Simulation summary

## gas-phase reaction Cu(acac)(NH3) → Cu(acac) + NH3, acac: acetylacetonato
ωB97M(2)//PBE0-D3(BJ) results
remark: this method missed its lab check
ΔH_diss(298 K) of the bond: 122.9 kJ/mol

## the gas-phase reaction BH2(NEt2) → BH(NEt2) + H
r2SCAN-D4//PBE0-D3(BJ) results
remark: not checked against measurements
ΔH_diss(298 K) of the bond: 422.0 kJ/mol

## gas-phase reaction Ga(SH)3 → Ga(SH)2 + SH
CCSD(T)//PBE0-D3(BJ) results
remark: not checked against measurements
ΔH_diss(298 K) of the bond: 340.2 kJ/mol

## gas-phase reaction MoO(OH)4 → MoO(OH)3 + OH
PBE0-D3(BJ) results
remark: not checked against measurements
ΔH_diss(298 K) of the bond: 290.1 kJ/mol
ΔrS(298 K, 1 bar): 166 J/(mol K)

## the gas-phase reaction InMe(OMe)2 → In(OMe)2 + Me
ωB97M-V//PBE0-D3(BJ) results
remark: not checked against measurements
ΔH_diss(298 K) of the bond: 262.9 kJ/mol
ΔG (298 K, 1 bar): 222 kJ/mol
ΔG (500 K, 1 bar): 193 kJ/mol
ΔG (700 K, 1 bar): 164 kJ/mol

## gas-phase reaction ScCl3(C2H4) → ScCl3 + C2H4
ωB97M-V//PBE0-D3(BJ) results
remark: not checked against measurements
ΔH_diss(298 K) of the bond: 78.4 kJ/mol
ΔG (298 K, 1 bar): 40 kJ/mol
ΔG (500 K, 1 bar): 13 kJ/mol
ΔG (700 K, 1 bar): -14 kJ/mol

## gas-phase reaction YCp3(CO) → YCp3 + CO
CCSD(T)//PBE0-D3(BJ) results
remark: not checked against measurements
ΔH_diss(298 K) of the bond: 40.7 kJ/mol

## gas-phase reaction Ge(NH2)2 → Ge(NH2) + NH2
PBE0-D3(BJ) results
remark: not checked against measurements
ΔH_diss(298 K) of the bond: 345.5 kJ/mol
ΔrS(298 K, 1 bar): 152 J/(mol K)

## gas-phase reaction TiCl3(OiPr) → TiCl3 + OiPr
r2SCAN-D4//PBE0-D3(BJ) results
remark: not checked against measurements
ΔH_diss(298 K) of the bond: 414.8 kJ/mol

## gas-phase reaction SnCl2(NH2Me) → SnCl2 + MeNH2
CCSD(T)//PBE0-D3(BJ) results
remark: not checked against measurements
ΔH_diss(298 K) of the bond: 103.2 kJ/mol

## gas-phase reaction VBr → V + Br
r2SCAN-D4//PBE0-D3(BJ) results
remark: a ground state's spin is unsure
ΔH_diss(298 K) of the bond: 421.3 kJ/mol

## gas-phase reaction BMe3(C2H4) → BMe3 + C2H4
r2SCAN-D4//PBE0-D3(BJ) results
remark: this method missed its lab check; a ligand is only loosely held
ΔH_diss(298 K) of the bond: 4.4 kJ/mol

## gas-phase reaction InMe2(NiPr2) → InMe2 + NiPr2
PBE0-D3(BJ) results
remark: not checked against measurements
ΔH_diss(298 K) of the bond: 244.9 kJ/mol
ΔrS(298 K, 1 bar): 198 J/(mol K)

## gas-phase reaction SnF2(OH)2 → SnF(OH)2 + F
PBE0-D3(BJ) results
ΔH_diss(298 K) of the bond: 445.5 kJ/mol
ΔrS(298 K, 1 bar): 139 J/(mol K)

## the gas-phase reaction LaCl2(NiPr2) → LaCl2 + NiPr2
r2SCAN-D4//PBE0-D3(BJ) results
remark: not checked against measurements
ΔH_diss(298 K) of the bond: 349.2 kJ/mol

## gas-phase reaction GaMe2Cl → GaMe2 + Cl
CCSD(T)//PBE0-D3(BJ) results
remark: not checked against measurements
ΔH_diss(298 K) of the bond: 456.9 kJ/mol

## gas-phase reaction BH2(OH) → BH2 + OH
r2SCAN-D4//PBE0-D3(BJ) results
remark: not checked against measurements
ΔH_diss(298 K) of the bond: 612.7 kJ/mol

## gas-phase reaction BHMe2 → BHMe + Me
r2SCAN-D4//PBE0-D3(BJ) results
remark: not checked against measurements
ΔH_diss(298 K) of the bond: 407.4 kJ/mol

## gas-phase reaction Co(CF3)(CO)4 → Co(CF3)(CO)3 + CO
ωB97M-V//PBE0-D3(BJ) results
remark: this method missed its lab check; a ground state's spin is unsure
ΔH_diss(298 K) of the bond: 117.6 kJ/mol
ΔG (298 K, 1 bar): 65 kJ/mol
ΔG (500 K, 1 bar): 29 kJ/mol
ΔG (700 K, 1 bar): -7 kJ/mol

## gas-phase reaction InCl2(OH) → InCl(OH) + Cl
ωB97M(2)//PBE0-D3(BJ) results
remark: not checked against measurements
ΔH_diss(298 K) of the bond: 363.8 kJ/mol

## gas-phase reaction NiCl2(NCMe) → NiCl2 + MeCN, NCMe: acetonitrile
r2SCAN-D4//PBE0-D3(BJ) results
remark: this method missed its lab check
ΔH_diss(298 K) of the bond: 91.3 kJ/mol

## gas-phase reaction NiCp2 → NiCp + Cp
r2SCAN-D4//PBE0-D3(BJ) results
remark: not checked against measurements
ΔH_diss(298 K) of the bond: 372.4 kJ/mol

## gas-phase reaction Ca(C5Me5)2 → Ca(C5Me5) + C5Me5
ωB97M(2)//PBE0-D3(BJ) results
remark: not checked against measurements
ΔH_diss(298 K) of the bond: 340.8 kJ/mol

## gas-phase reaction WF6(SMe2) → WF6 + Me2S
PBE0-D3(BJ) results
remark: this method missed its lab check
ΔH_diss(298 K) of the bond: 17.4 kJ/mol
ΔrS(298 K, 1 bar): 156 J/(mol K)

## the gas-phase reaction NH2I → NH2 + I
PBE0-D3(BJ) results
remark: not checked against measurements
ΔH_diss(298 K) of the bond: 178.1 kJ/mol
ΔrS(298 K, 1 bar): 116 J/(mol K)

## gas-phase reaction BMe2(OMe) → BMe2 + OMe
r2SCAN-D4//PBE0-D3(BJ) results
remark: not checked against measurements
ΔH_diss(298 K) of the bond: 532.3 kJ/mol

## gas-phase reaction WF3Cl3 → WF3Cl2 + Cl
ωB97M(2)//PBE0-D3(BJ) results
ΔH_diss(298 K) of the bond: 257.8 kJ/mol

## the gas-phase reaction W(tBu)Cl5 → WCl5 + tBu
PBE0-D3(BJ) results
remark: spin-orbit coupling is treated only roughly
ΔH_diss(298 K) of the bond: 47.4 kJ/mol
ΔrS(298 K, 1 bar): 209 J/(mol K)

## gas-phase reaction PCl2(NMe2) → PCl2 + NMe2
PBE0-D3(BJ) results
remark: not checked against measurements
ΔH_diss(298 K) of the bond: 289.1 kJ/mol
ΔrS(298 K, 1 bar): 182 J/(mol K)

## gas-phase reaction ZrF4(PMe3) → ZrF4 + PMe3
CCSD(T)//PBE0-D3(BJ) results
remark: not checked against measurements
ΔH_diss(298 K) of the bond: 80.7 kJ/mol

## gas-phase reaction Si(NMe2)2 → Si(NMe2) + NMe2
ωB97M-V//PBE0-D3(BJ) results
remark: not checked against measurements
ΔH_diss(298 K) of the bond: 352.9 kJ/mol
ΔG (298 K, 1 bar): 297 kJ/mol
ΔG (500 K, 1 bar): 258 kJ/mol
ΔG (700 K, 1 bar): 221 kJ/mol

## the gas-phase reaction Ge(hmds)2 → Ge(hmds) + hmds, hmds: bis(trimethylsilyl)amido
ωB97M(2)//PBE0-D3(BJ) results
remark: not checked against measurements
ΔH_diss(298 K) of the bond: 355.8 kJ/mol